Calculated properties

Calculations on BaSr₃Ag₄P₂As₂ in Cm, No. 8 with r2SCAN meta-GGA yield an average nearest-neighbor distance around Sr (CN = 12) of 3.342 Å and an average nearest-neighbor distance around Ba (CN = 12) of 3.406 Å.

With optB88-vdW, we obtain for LaCo in R-3m a formation energy from the elements of -0.13 eV atom⁻¹.

Calculations on Ag₂GeSiSe₄ in Fmm2, No. 42 with SevenNet-l3i5 (machine-learned potential) yield a formation energy from the elements of -0.22 eV atom⁻¹.

With PET-OMat-S (machine-learned potential), we obtain for Y₃RuZn₂ in P4/mmm, No. 123 a formation energy from the elements of -0.39 eV atom⁻¹.

Calculations on tetragonal zircon BVO in I4₁/amd, No. 141 (biaxial ε∥ = +0.8%, (001) plane) with DFT (PBEsol) yield a strain energy Es of 1.029 meV atom⁻¹ and an average in-plane normal stress (+ tensile, − compressive) of 1.417 GPa.

With DFT (PBEsol), we obtain for VZr₃Ti₂N₆ in P3̄m1, No. 164 (at the lattice parameters of HfZr₃Ti₂N₆) a calculated band-gap energy of 0.00 eV.

Calculations on HfSnO₄ in Cmmm, No. 65 (under an applied pressure of 9 GPa) with HSE06 hybrid DFT yield a calculated band-gap energy of 4.48 eV.

Calculations on ZrTaNb in P3m1, No. 156 with PET-OMat-S (machine-learned potential) yield a formation energy from the elements of 0.07 eV atom⁻¹.

Calculations on Na2Pd3O4 in Immm (-2% uniaxial strain along [001]) with r²SCAN+D3(BJ) yield a strain energy Es of 1.914 meV atom⁻¹ and a σ (uniaxial, tension positive) of -2.604 GPa.

With HSE06 hybrid DFT, we obtain for Cs₃KAu₄ in Pm3̄m, No. 221 (at the lattice parameters of Cs₃RbAu₄) an average nearest-neighbour interatomic distance of 3.697 Å and an average distance from the K site to its 6 nearest neighbors of 3.697 Å.

With LAK, we obtain for Sc₂O₂Te in P3̄m1, No. 164 (remark: doubtful: the gap is so narrow that the bands may be crossed or inverted) a calculated band-gap energy of 0.11 eV.

With PBEsol+D3(BJ), we obtain for AlIn₂As₃ in P6₃22, No. 182 a D(E) averaged from about 0.4 eV below to about 0.4 eV above EF of 0.368 states/eV per atom and an AlAs–InAs mixing energy (P63/mmc endmembers as reference) of 55.93 meV atom⁻¹.

Calculations on Ir3Cu in R-3m with r2SCAN meta-GGA (remark: without LO-TO splitting) yield an ω_max(Γ) of 249 1/cm.

With HISS, we obtain for AuAg2Zn in P4/mmm (on the lattice of AuCu2Zn) a calculated band-gap energy of 0.00 eV.

With r²SCAN+rVV10, we obtain for NiTaF₆ in Fm3̄m, No. 225 a calculated band-gap energy of 0.00 eV.

Calculations on BaZn₂Ni in R3m, No. 160 with PET-OMat-S (machine-learned potential) yield a V/N of 23.1 Å³/atom.

With revTPSS, we obtain for Bi₂Pd in Fm3̄m, No. 225 a D(E) averaged from about 0.2 eV below to about 0.2 eV above EF of 0.336 states/eV per atom and an average vF of 8.581 10⁵ m/s.

Calculations on Ta₂Zr₄C₃ in P3m1, No. 156 with vdW-DF3-opt1 yield a D(E) averaged from about 0.2 eV below to about 0.2 eV above EF of 0.978 states/eV per atom.

Calculations on NbW4Mo in C2/m with MACE-MPA-0 (machine-learned potential) yield a bulk modulus K of 336 GPa.

With rVV10, we obtain for RuSeF in P3m1, No. 156 a bulk modulus K of 52 GPa.

With HSE06 hybrid DFT, we obtain for AlB2-type yttrium disilicide (under uniaxial strain of +1.6% in the [0001] direction, other dimensions fixed) (remark: without LO-TO splitting) an ω_max(Γ) of 417 1/cm.

Calculations on LiMgPtBi in F4̄3m, No. 216 with rev-vdW-DF2 yield a formation energy from the elements of -0.47 eV atom⁻¹.

With PBEsol on HSE06 bands + SOC, we obtain for MgCdS₂ in R3m, No. 160 (remark: doubtful) a hole mobility within the (001) plane at 300 K of 26.36 cm2/V·s, a μh along c at 300 K of 5.732 cm2/V·s, a 300 K average hole mobility in the plane of the applied strain of 26.36 cm2/V·s and a μh (300 K, perpendicular to the strained plane) of 5.732 cm2/V·s.

With r2SCAN meta-GGA, we obtain for chi-WCo₃ (-3% [0001] uniaxial strain) a net magnetic moment μ of 0.29 μ_B/atom.

With HSE06 hybrid DFT, we obtain for PdAu₂Sn₄ in R3̄m, No. 166 (+3% [0001] uniaxial strain) a calculated band-gap energy of 0.00 eV.

With r2SCAN meta-GGA, we obtain for Mg2Hg2TeSe3 in Fmm2 a V/N of 29.4 Å³/atom.

Calculations on magnesium silicide (Mg₂Si) in Fm3̄m, No. 225 with r2SCAN meta-GGA yield a mean κ_lat (T = 300 K) of 12.95 W m-1 K-1 and a Tr(κL)/3 at 300 K with zero isotopic mass variance of 14.09 W m-1 K-1. Experimentally, it has a thermal conductivity of 7.9 W/(m K) (298 K, lattice part).

Calculations on LiBSe₂ in I4̄2d, No. 122 with DFT (PBEsol) (remark: without LO-TO splitting) yield an ω_max(Γ) of 613 1/cm.

Calculations on Zn₃S₂Te in I4̄m2, No. 119 (biaxial ε∥ = +1.2%, (001) plane) with Stillinger-Weber (force field) yield a V/N of 23.0 Å³/atom.

With HSE06 hybrid DFT, we obtain for PTO (PbTiO₃) in P2₁/m, No. 11 a calculated band-gap energy of 4.19 eV.

With mBEEF, we obtain for Ti₃Pt₂PdGa₂Al in Amm2, No. 38 a calculated band-gap energy of 0.00 eV.

Calculations on RePd₈ in I4/mmm, No. 139 with r²SCAN+rVV10 yield a D(E) averaged from about 0.2 eV below to about 0.2 eV above EF of 0.925 states/eV per atom.